We ran r2SCAN+rVV10 on the reaction RuO4 → RuO3* + O* at a full inhibitor layer of methanethiol (bound by MeSH → CH3S* + ½ H2; 6.3 per nm²) on pristine Ru(0001) (supercell area of 1.57 nm²) (remark: an unconfirmed saddle; other bonds change too; the inhibitors move aside, over an unknown barrier) and found that its partial charge of the reacting O atom at the transition state from Bader analysis is -0.90 e.